[GFN1-xTB (tight binding)] NbW6 (Fmmm), +0.5% uniaxial strain along [001]: E(ε) − E(0) = 0.529 meV per atom, tension-positive uniaxial stress = 1.817 GPa